DFT results

| Compound | Space group | Method | Result |
|---|---|---|---|
| orthorhombic Y₂Zn₂GeSi | Pmmn, #59 | r2SCAN | permittivity at 633 nm (ε1) 9.6; permittivity at 633 nm (ε2) 19 |
| tetragonal VNi₁₅Si₄ | P4/mmm, #123 | r2SCAN | field gradient Vzz (V) 1.87 ×10²¹ V/m²; field gradient's asymmetry (V) 0.00; quadrupole coupling size (V) 2.35 MHz; highest NQR line (V) 0.504 MHz |
| monoclinic Rb₂Hf₆O₁₃ | C2/m, #12 | r2SCAN | electrons per atom (filled shells, Rb 4p) 6.0; band centre from the valence band top (filled shells, Rb 4p) -8.54 eV; electrons per atom (filled shells, Hf 5d) 1.7; band centre from the valence band top (filled shells, Hf 5d) -2.75 eV; electrons per atom (filled shells, O 2p) 5.0; band centre from the valence band top (filled shells, O 2p) -1.85 eV |
| rhombohedral Cu₃VSeS₃ | R3m, #160 | r2SCAN | electron mass (in the ab plane) 2.2 m_e; electron mass (along c) 2.1 m_e |
| monoclinic CsF₄ | P2₁/c, #14 | r2SCAN | distance to the next valence band 0.00 eV |
| tetragonal Zr₂MoGa₂ | P4/mbm, #127 | r2SCAN | density 7.67 g/cm³ |
| tetragonal Mg₁₄FeVO₁₆ | P4/mmm, #123 | r2SCAN+U | mean Bader charge (Mg) 1.74 e; mean Bader charge (Fe) 1.39 e; mean Bader charge (V) 1.45 e; mean Bader charge (O) -1.70 e |
| rhombohedral AgRhS₂ | R3m, #160 | r2SCAN | energy of formation -0.4 eV per atom |
| monoclinic SrCrO(AsO₄) | C2/c, #15 | r2SCAN+U | field gradient Vzz (Sr) 10.6 ×10²¹ V/m²; field gradient's asymmetry (Sr) 0.57; quadrupole coupling size (Sr) 78.2 MHz; highest NQR line (Sr) 12.7 MHz; field gradient Vzz (Cr) -15.6 ×10²¹ V/m²; field gradient's asymmetry (Cr) 0.18 |
| cubic HfMoCr₄ | F4̄3m, #216 | r2SCAN | nearest neighbours (Cr–Cr) 2.43 Å; nearest neighbours (Mo–Cr) 2.86 Å; nearest neighbours (Hf–Cr) 2.87 Å |
| monoclinic K₂BaCd₂O₄ | C2/m, #12 | r2SCAN | quadrupole coupling size (Ba) 69.9 MHz; highest NQR line (Ba) 39.4 MHz; field gradient Vzz (Cd) -22.3 ×10²¹ V/m²; field gradient's asymmetry (Cd) 0.26 |
| rhombohedral HgCoF₂ | R3̄m, #166 | HSE06 | sizes of the largest moments within atomic spheres (Co) 2.66 μB |
| Cs2ThU3O12 | R-3m | r2SCAN | mean Bader charge (Cs) 0.93 e; mean Bader charge (Th) 2.82 e; mean Bader charge (U) 3.03 e; mean Bader charge (O) -1.15 e |
| monoclinic Ta₄Nb₃Au₂ | C2/m, #12 | r2SCAN | nearest neighbours (Ta–Nb) 2.78 Å; nearest neighbours (Nb–Au) 2.86 Å |
| NiAs-type niobium monosulfide | P6₃/mmc, #194 | r2SCAN | mean Bader basin volume (Nb) 13.5 Å³; mean Bader basin volume (S) 17.7 Å³ |
| CsLiLa2S4 | Cmcm | r2SCAN+rVV10 | volume 28 Å³ per atom |
| monoclinic Gd₂RuO₆ | C2/c, #15 | r2SCAN | shear modulus 51.0 GPa; Young's modulus 135 GPa; Poisson ratio 0.32; density 7.18 g/cm³; hydrostatic bulk modulus 125 GPa; universal anisotropy index 0.51 |
| orthorhombic Cu₃Ag₃Zn₂ | Amm2, #38 | r2SCAN | unscreened plasma energy of free electrons 7.94 eV; least unscreened plasma energy over polarisations 7.31 eV; plasmonic quality −ε1/ε2 at 633 nm 3.4; sunlight absorbed by an opaque piece 16 %; daylight through a 10 nm film 43 %; width of hyperbolic range 0.00 eV |
| CuCrHfS4 | P2/m | HSE06 | calculated least direct gap 1.10 eV; calculated band gap with spin-orbit coupling 1.10 eV |
| Ca2GdBiO6 | R3 | r2SCAN | magnetisation 0.56 T |
| Mg2IrPt9 | P4/mmm | r2SCAN | states at Fermi level with spin-orbit coupling 0.88 per eV per atom; cohesive energy with spin-orbit coupling 5.05 eV/atom |
| orthorhombic ditellurium iodide | Pnma, #62 | r2SCAN+rVV10 | distance to the next valence band 0.00 eV |
| Cs2Gd2Se3S | P3m1 | r2SCAN+rVV10 | hole mass (in the ab plane) 0.67 m_e |
| tetragonal ZrV₂B₂ | I4/mmm, #139 | r2SCAN | volume 12 Å³ per atom |